DFT results

compound & space group & system & experimental value & functional & remark & result \\
\hline
vacancy-ordered double perovskite cesium hexachlorohafnate & - & point defect v$_\text{Cs}^{×}$, 36 atoms/cell & - & PBEsol & - & average nearest-neighbor outward relaxation at the defect site 0.038 Å; largest displacement of a host atom 0.039 Å \\
(100)-oriented columbite titania surface & - & 9.1 Å thick film & TiO2 (anatase, I41/amd): ionisation energy = 7.3 eV (valence band maximum relative to vacuum) & LDA & - & ionization potential (IP) 8.1 eV \\
InGaO3 & R-3 & (0001) surface, 4.7 Å film & - & PBEsol & - & electron affinity (EA) 4.0 eV \\
(111)-oriented L12 NbCo$_3$ surface & Pm$\bar{3}$m & 4.1 Å thick film & - & PBEsol & - & electron work function 4.8 eV \\
Ge$_3$C & - & thin film exposing the (11$\bar{2}$0) face, thickness of about 7 Å, with substitution of the outermost Ge by Sn & - & PBEsol & - & ionization potential (IP) 4.2 eV \\
(001)-oriented GeSiO$_4$ surface & P2$_1$ & 7.0 Å thick film & - & HSE06@PBE & - & electron affinity (EA) 4.8 eV \\
(11$\bar{2}$0)-oriented In$_3$AlP$_4$ surface & P3m1 & 6.1 Å thick film & - & RPBE & - & electron affinity (EA) 4.0 eV \\
CuNiZn2Al8 & P422 & - & - & PET-OMat-S (machine-learned potential) & - & Hill shear modulus 29.82 GPa; Young's modulus (Voigt–Reuss–Hill average) 80.46 GPa; frequency of the highest optical mode at Γ in the computed cell 310.3 1/cm; alloy formation enthalpy from the I422 parent compounds NiZnAl$_4$ and CuZnAl$_4$ -3.425 meV atom⁻¹ \\
AgBiO$_2$ & R$\bar{3}$m & - & - & MACE-MPA-0 (machine-learned potential) & - & atomic volume 19 Å³ per atom \\
PbSnO$_2$ & P4mm & - & - & HSE06@PBE & - & calculated band gap 1.2 eV \\
SnGe2SeTe2 & P3m1 & - & - & HSE06@PBE & - & calculated smallest valence-to-conduction band gap at the same k-point 0.421 eV \\
Ti$_4$MoW$_3$C$_4$N$_4$ & P3m1 & - & - & PBE & - & DOS within ~0.4 eV of E$_F$ 0.319 states/eV per atom; spin polarization P close to the Fermi level -3.75 %; highest spin magnetic moment among all atomic sites 0.593 μB; alloy formation enthalpy from the P3m1 parent compounds TiWCN and TiMoCN -0.721 meV atom⁻¹ \\
Zn$_2$TeS & P$\bar{4}$m2 & - & - & PET-MAD-S 1.6+D3(BJ) (machine-learned potential) & - & frequency of the highest optical mode at Γ in the computed cell 279.3 1/cm; alloy formation enthalpy from the F$\bar{4}$3m parent compounds ZnTe and ZnS 64.21 meV atom⁻¹ \\
Hf3ZrSSe7 & Cm & sheet, 1 layer & - & HSE06@PBE & - & ionization potential (IP) 6.0 eV \\
InGaSSe & P63mc & sheet, 1 layer & - & LDA & doubtful & electron affinity (EA) 4.1 eV \\
Bi$_2$S$_2$Se & P2/m & - & - & RPBE+D3 & - & atomic volume 28 Å³ per atom \\
ScTaRuFe & P4mm & - & - & PBEsol & - & unit-cell parameter a 3.091 Å; lattice parameter c 6.249 Å; crystal density 10.64 g/cm^3; average nearest-neighbor distance 2.650 Å; shortest interatomic distance 2.597 Å \\
(010)-oriented Nb$_2$TiC$_3$ surface & Immm & 4.4 Å thick film & - & PBE & - & average nearest-neighbor distance 2.126 Å; geometric slab thickness excluding atomic radii 2.343 Å; shortest interatomic distance 2.110 Å \\
KO4Cl & Pnma & (001) surface, 7.3 Å film & - & PET-MAD-S 1.6+D3(BJ) (machine-learned potential) & - & surface energy 0.2 J/m² \\
GaAlSb2 & R3m & (11-20) surface, 6.5 Å film & - & LDA & - & surface energy 0.7 J/m² \\
PbCdHgSn2S5 & I4mm & - & - & r²SCAN+rVV10 & - & DOS within ~0.4 eV of E$_F$ 0.159 states/eV per atom \\
Zr$_2$SSe$_3$ & Cm & atomically thin sheet, 2 monolayers & - & rev-vdW-DF2 & doubtful & electron affinity (EA) 5.4 eV \\
InGaBi$_2$ & R3m & - & - & LAK & - & DOS within ~0.4 eV of E$_F$ 0.094 states/eV per atom \\
ZrTiSnSiO$_8$ & I$\bar{4}$m2 & - & - & PBEsol & - & hole effective mass m$_h$* harmonically averaged over directions 3.553 m₀ \\